Computed values

Formula  Space group  Case  Method  Remark  Result
Ir4InSe8  I-4m2  neutral In on the Se site (3-fold site), 26-atom simulation cell, with respect to the elemental phases  HSE06  doubtful: it includes the strain energy of another functional's geometry  energy of formation 0.82 eV
Pd8CuGe2  Immm  -  r²SCAN  -  density of states within about 0.4 eV of the Fermi energy 0.470 states/eV per atom
NbW2Mo  Immm  (010) surface, 6.7 Å slab  r2SCAN+SOC  -  surface formation energy 3.28 J/m2
InTaO4  C2/m  (001) surface, 19.9 Å slab  HSEsol  -  calculated VBM–CBM gap 3.95 eV
Co3Zn  P4/mmm  -  r²SCAN  -  density of states within about 0.2 eV of the Fermi energy 0.535 states/eV per atom; mean carrier speed at the Fermi energy 4.393 10⁵ m/s; electron spin polarization in an energy window around EF -51.91 %; largest atomic spin magnetic moment 1.924 μB
ordered YNi2Ge1.5Si0.5  P-4m2  -  HSE06  -  density of states within about 0.4 eV of the Fermi energy 0.396 states/eV per atom
L12 Mn3Ge  Pm-3m  Re substituting for Mn, 1 in 24  SevenNet-l3i5 (machine-learned potential)  -  ΔE_sub -0.11 eV
ordered K0.5Li0.5CuBr2  I222  -  GW (G0W0 from r2SCAN)  -  calculated VBM–CBM gap 3.82 eV
SrLaIn  -  slab cut parallel to the (10-10) plane, thickness ≈ 10 Å, Nd substituted for the outermost La  PBEsol  -  work function Φ 3.12 eV
VMnAl2  F-43m  (110) surface, 8.3 Å slab  r2SCAN+rVV10  doubtful  largest atomic spin magnetic moment 3.362 μB
SrPt4B  P6/mmm  Al dopant on a Pt site (6-fold site), 1 out of 24  PBEsol  -  density of states within about 0.4 eV of the Fermi energy 0.392 states/eV per atom
KYSiS4  P2_1  Zr dopant on an Y site, 1 out of 4  r2SCAN+D3(BJ)  -  total spin moment per cell 1 μB; largest atomic spin magnetic moment 0.582 μB